- substitutional H at a site 2.2 Å below the W(110) surface, H sits at the side of the vacancy, whose formation is included: RPBE on rescaled rev-vdW-DF2 geometries (remark: the same calculation in rev-vdW-DF2 missed its lab check on pure metals) substitution energy (H taken from gaseous ½ H2, W returned to solid W) 2.90 eV, impurity segregation energy, E(this site) − E(same site type 4.4 Å deep) -0.12 eV
- HF-mediated Sc–N bond scission in the ScN model cluster Sc(OH)2(H2O)-NHSc(OH)2(H2O) in water, 3 extra explicit H2O, [etchant] = 1 M, incoming ligand coordinates to the metal first: ωB97M-V/SMD//B3LYP-D4 (remark: this method missed its lab check; includes the metal's uptake of water; the metal may hold too few waters; forms with a further bridge, which can be much lower, were left out) relative Gibbs energy of the pre-reactive complex (25 °C, separated reactants as zero) -94.3 kJ/mol, activation free energy from the separated reactants to the first transition state (Sc–F bond formation) at 25 °C -47.2 kJ/mol, free energy at 25 °C of the intermediate with the bond unbroken and a new non-aqua ligand on the metal centre, relative to the isolated reactants -116.5 kJ/mol, G_rel of transition state 2 (H transfer and Sc–N bond rupture, 25 °C, zero at the isolated reactants) -48.6 kJ/mol, Gibbs free energy of the product complex relative to the separated reactants at 25 °C -145.8 kJ/mol
- TiB2 [P6/mmm], Cu migration by the vacancy mechanism, on Ti's site, paired with a vacancy of Ti: HSE06 on r²SCAN geometries (remark: not checked against measurements; an upper bound; a hybrid on so coarse a k-mesh is unreliable in a metal; activation energies built on it missed their lab check) migration barrier within the (001) plane 4.78 eV
- Al-Sc compound Al3Sc [Pm-3m, cubic], interstitial C atom (C_i): RPBE + defect scattering theory (remark: not checked against measurements) dilute-limit defect resistivity per at.% 14.5 μΩ cm per at.%
- polar orthorhombic (Pca21) ZrO2 with La on 6.25% of the cation sites and compensating vacancies on 1.56% of the O sites, (001) film at -3% biaxial strain, one quasi-random Zr30La2O63 cell: r2SCAN meta-GGA (remark: not checked against measurements) mean static k value at fixed strain 24.9, static relative permittivity ε_r along the film normal at constant strain 28.9, orientationally averaged ε_∞ 5.02, static dielectric constant for E ∥ a (long axis), clamped cell 21.1, ε_b at fixed strain (static) 24.6, static k value along the polar c axis at fixed strain 28.9
- Pd-Al compound Pd2Al3 [P-3m1, trigonal], Al vacancy (V_Al): r2SCAN meta-GGA (remark: this method missed its lab check on diffusion in compounds) migration barrier in the basal plane 1.14 eV, activation enthalpy of diffusion perpendicular to c, ΔH_f + ΔH_m, at stoichiometry and 300 °C 3.12 eV, E_m along c 1.18 eV, c-axis diffusion activation energy Q, E_f + E_m, stoichiometric composition at 300 °C 3.16 eV
- rutile TiO2 with 2 Al_Ti and 1 V_O per 8-f.u. cell, most stable configuration found, (110)-oriented film, +2% in-plane biaxial strain, Cm symmetry: r²SCAN+rVV10 (remark: not checked against measurements) strain-induced energy change ΔE from the zero-stress state 37.6 meV per formula unit, mean in-plane stress σ_∥ (tension positive) 9.1 GPa
- amorphous Al2O3 (7.2 F nm⁻²), reaction Al(NMe2)* + F* + HNMe2(g) → Al(NMe2)2* + HF(g) at a top Al atom (originally bonded to 2 O and 2 F), lateral cell area of 1.11 nm²: r²SCAN+rVV10 (remark: not checked against measurements; a state may be metastable; one patch of a glass that a learned potential made; the surface is metastable, as it has a lower form) energy of reaction for ligand uptake 1.27 eV